Simulation summary

Task: estimate the DFT-r2SCAN result for a-Si₆₇H₃₃ (ρ = 1.901 g/cm³) (remark: a learned potential made the glass).
Answer: static dielectric constant 10.603

Task: estimate the DFT-r2SCAN result for amorphous 55.6In₂O₃-29.6Ga₂O₃-14.8ZnO (mol%) (remark: a learned potential made the glass).
Answer: static dielectric constant 13.749